{"compound": "glassy GaF₃", "system": "ligand transfer F* + Si(CH3)4 → CH3* + SiF(CH3)3, which hands CH3 to a top Ga atom (originally bonded to 5 F), surface unit cell of 1.39 nm²", "method": "r2SCAN+rVV10", "remark": "not checked against measurements; one site of one small amorphous model", "adsorption energy before reaction (negative if bound) [eV]": -0.53, "ΔE from separated reactants to adsorbed products, prior to desorption [eV]": -1.01, "net reaction energy including product desorption, relative to the separated reactants, for the lowest-energy surface form found [eV]": -1.27}